Crystal, Space group, Functional, Result
PaI4F, I4/m, HSE, calculated E_gap 2.36 eV
Ba₃Sb₂Se₇, "C2/c, monoclinic", r²SCAN+rVV10, E(VB) − E(VB−1) 0.00 eV